Simulation summary

crystal; case; method; remark; result
a free-standing (111) film of 2 cation layers cut from polar orthorhombic (Pca21) HfO2; polar axis c, bare; LDA on r²SCAN+rVV10 geometries; not checked against measurements; "parent bulk phase energy with the monoclinic (P21/c) bulk set to zero 48.6 meV per cation; vacuum level of the positively polarized surface relative to the negatively polarized surface -0.76 eV"
vacuum-separated Hf0.5Zr0.5O2 (001) slab containing 6 cation planes and constructed from the non-centrosymmetric orthorhombic structure (space group Pca2_1); polar axis c, Hf and Zr in alternate planes, with 2 × (O replaced by NH) on each face per 26 Å² cell, faces named by its polarization as cut; one-shot HSE06 on r²SCAN+rVV10 orbitals and geometries; not checked against measurements; parent bulk phase energy with the monoclinic (P21/c) bulk set to zero 66.7 meV per cation
free-standing (100) slab of tetragonal (P42/nmc) ZrO2 with 8 cation layers; hkl for a 3.6 × 3.6 × 5.2 Å cell, 3 O_ads (peroxo) per 37 Å² cell per side; r²SCAN on r²SCAN+rVV10 geometries; not checked against measurements; parent bulk phase energy with the monoclinic (P21/c) bulk set to zero 79.8 meV per cation